At the HSE06 on r2SCAN geometries level, diamond (Fd-3m) with 0.781% of the C atoms replaced by B (1.4×10²¹ cm⁻³) (periodic dopants in the neutral charge state, lattice vectors of the r2SCAN-relaxed undoped host, spin-orbit effects omitted) (remark: not checked against measurements) shows a height of the valence-band maximum (VBM) above the Fermi energy of 0.340 eV and a distance of the Fermi level below the bottom of the conduction band of 5.473 eV. According to RPBE on rescaled r2SCAN geometries, a fluorine interstitial defect in MoSi2 (I4/mmm, tetragonal) (additional low-energy F_i geometry, neighbours Si ×1 and Mo ×2, nearest pristine-lattice Si site at 1.07 Å) (remark: not checked against measurements) has an E − E_ref (no ZPE, ref. = most stable site in r2SCAN, with F adjacent to 1 Si + 1 Mo) of 0.08 eV. According to r2SCAN ΔSCF on r2SCAN+rVV10 geometries, a C atom (in C16H41HfN4, which has no bond to the surface; bonded to 2 H, N and C; C-N 1.50 Å, C-C 1.52 Å; one of 3 alike) of reacted Hf(NEt2)4 (turned into C16H41HfN4 (with H from the slab, with no bond to the surface)) on (0001) surface of ruthenium with every fcc hollow occupied by one hydrogen atom (coverage = 0.63/nm2) (remark: not checked against measurements; other products may be lower; the hole is probably overscreened in this small cell) has a core-level C 1s binding-energy shift (relative to C bonded to 2 H, N and C in gaseous Hf(NEt2)4, a mean over 8 such atoms, after adding the adsorbate-free surface's work function) of 1.28 eV and a final-state (screening) part of the C 1s shift (relative to C bonded to 2 H, N and C in gaseous Hf(NEt2)4, a mean over 8 such atoms, after adding the adsorbate-free surface's work function) of -1.24 eV. At the r²SCAN level, a rhenium substitutional on tungsten in WSi2 (I4/mmm, tetragonal) shows a net Bader charge of rhenium of -0.63 e, a local magnetic moment on Re of 0 μB, a relaxation volume ΔV_rel of -1.6 Å³, a minimum Re-Si distance of 2.62 Å and a minimum Re-W distance of 3.19 Å. At the r2SCAN-D4//ωB97X-D3(BJ) level, the gas-phase ion-pair formation e⁻ + SeCl(OSiMe3) → SeCl⁻ + OSiMe3⁺ (rearranged) + e⁻ (remark: not checked against measurements) shows a thermochemical reaction threshold ΔE(0 K) of 6.51 eV. At the r²SCAN level, Na_i migration in Ta5N6 (P63/mcm, hexagonal) (remark: not checked against measurements; the ideal crystal is unstable in this method; a lower path may be missing; may be a little too low, as the path may rely on the cell's periodic images) shows a migration barrier within the (001) plane of 4.97 eV, an upper bound on the 3D migration barrier of 8.60 eV and a formation energy of the highest transition state for Na migration, referenced to bulk Na of 5.33 eV. According to r2SCAN+rVV10, zinc blende ZnO with Ce on 2.08% of the cation sites and compensating vacancies on 2.08% of the cation sites (stress-free, one quasi-random Zn46CeO48 cell) has an effective CN of Zn of 4.0, an average bond length of Zn of 1.965 Å, an effective CN of Ce of 4.4, an average bond length of Ce of 2.209 Å, an effective CN of O of 3.9 and an average bond length of O of 1.968 Å. At the r2SCAN+rVV10 level, the band of the symmetric N-H stretch of NH2 bonded to Si (one mode per cell) at the reacting site after the step N-H* + Hf(NMe2)4 → N-Hf(NMe2)3* + HNMe2 on β-Si3N4(10-10) with NH2 and NH coverages of 4.5 and 4.5 nm⁻² (in-plane cell area of 1.3 nm²) (remark: not checked against measurements; the product may have lower forms) shows an IR intensity per cell with the field normal to the surface of 3.7 km/mol.